Calculated properties

Compound & Symmetry & Case & Method & Remark & Result \\
\hline
tetragonal diiron boride (100) & - & top layer a half-occupied layer of B, then Fe & DFT-r2SCAN & - & surface energy 3.03 J/m2 \\
P1 Pt1 Y1 & P-6m2, No. 187 & - & DFT-r2SCAN & - & states at Fermi level with spin-orbit coupling 0.36 per eV per atom; cohesive energy with spin-orbit coupling 5.71 eV/atom \\
B2 C2 Mg1 & Cmce, No. 64 & boron-site vacancy, site 8f at 0 0.09 0.22 & r2SCAN with HSE06 band edges & further charges may be stable & transition level above valence band (+3/+2) 0.73 eV; transition level below conduction band (+3/+2) 1.16 eV; transition level above valence band (+2/0) 0.92 eV; transition level below conduction band (+2/0) 0.97 eV; transition level above valence band (0/-1) 0.94 eV; transition level below conduction band (0/-1) 0.95 eV \\
B6 Ti1 W4 (010) & Cmmm, No. 65 & top layer B, then W, W, B and B & DFT-r2SCAN & - & work function 4.50 eV \\
olivine-type Mg$_{2}$SnS$_{4}$ & - & native sulfur interstitial & DFT-HSE06 & - & transition level above valence band (+2/0) 0.96 eV; transition level below conduction band (+2/0) 2.28 eV; transition level above valence band (0/-1) 2.96 eV; transition level below conduction band (0/-1) 0.28 eV; transition level above valence band (-1/-2) 3.03 eV; transition level below conduction band (-1/-2) 0.21 eV \\
wurtzite ZnO & P63mc & Na on Zn's site next to interstitial Zn & PBE0 & Na_Zn–Zn_i(+1) has rearranged away from the named sites; a level of Na_Zn may be missing & binding energy (positive if they attract) (Na_Zn(-1) + Zn_i(+2) → Na_Zn–Zn_i(+1)) 2.37 eV \\
Co1 Mn2 Sn3 (001) & Cmmm, No. 65 & top layer a half-occupied layer of Sn, then Mn$_{2}$CoSn & DFT-r2SCAN & - & surface energy 0.95 J/m2 \\
S4 Se1 Zn5 & I-4m2, No. 119 & aluminum-for-zinc substitution, site 4e at 0 0 0.4, in the growth that favours it most & r2SCAN with HSE06 band edges & - & formation energy with Fermi level in mid gap -0.27 eV \\
Pt2ZnAl & P4/mmm & (001) surface, ending in half a plane of Zn over Pt & DFT-r2SCAN & - & work function 4.14 eV \\
Ti8C5 & R-3m & (10-11) surface, ending in half a plane of C over 4 Ti & DFT-r2SCAN & - & tensile surface stress averaged over directions 0.4 N/m \\
LaTiF7 & P21/c & (10-1) surface, ending in La over 2 F, from the bulk band edges & DFT-HSE06 & - & ionization energy 10.74 eV \\
Al1 In3 Sb4 (001) & I-42m, No. 121 & top layer a half-occupied layer of In, then 2 Sb, from the bulk band edges & r2SCAN+rVV10 & - & ionization energy 4.57 eV \\
O8 P2 Sr1 V1 (001) & C2/m, No. 12 & top layer a half-occupied layer of Sr, then O & r2SCAN+U & - & moment within spheres of topmost atoms (V) 0.79 μB \\
Bi2 Mg1 O4 & C2/m, No. 12 & bismuth-on-magnesium antisite & DD-RSH-CAM & - & transition level above valence band (+3/+1) 1.83 eV; transition level below conduction band (+3/+1) 2.24 eV \\
Ni$_{0.75}$Fe$_{2.25}$Ge & Pm-3m, No. 221 & statistically disordered mixed crystal & DFT-r2SCAN & - & mean sizes of spin moments in atomic spheres (Fe) 2.75 μB; mean sizes of spin moments in atomic spheres (Ni) 0.35 μB; mean sizes of spin moments in atomic spheres (Ge) 0.10 μB \\
HZO & Pc, No. 7 & defect pair of a lanthanum-for-zirconium substitution and an yttrium-for-hafnium substitution, an ordered alloy & PBE0 & - & transition level above valence band (0/-2) 1.46 eV \\